r2SCAN run on amorphous Al2O3 between Mo(110) electrodes, O atom (bonded to 3 Al at 1.75 to 1.85 Å; 3.2 Å into the amorphous Al2O3 from the electrode's outer plane) in a stack (remark: one small model of the interface; the stack has a lower, rebuilt form) finished: ground-state atoms-in-molecules (AIM) charge on O = -1.72 e, number of electrons gained by the core-ionized atom in bands within ~1 eV of EF = 0.00
DD-r2SCAN run on 4H-SiC (space group P63mc), B on C's site, on the quasi-cubic site of C, net spin 1 μB at charge 0 and 0 μB at charge -1 (remark: such values missed their lab check) finished: vertical optical emission energy, conduction band to defect, charge 0 before capture = 2.32 eV, vertical excitation energy from the defect level to the CBM, initial charge state -1 = 3.10 eV, vertical emission energy for radiative hole capture at charge state -1 = 0.40 eV, vertical excitation energy from the VBM to the defect level, initial charge state 0 = 1.18 eV